First-principles data

Compound; Symmetry; Theory; Energy of mixing from SiO2 and TiO2 in the C2/c structure [meV/atom]
TiSi2O6; Cc; MACE-MPA-0 (machine-learned potential); 16.60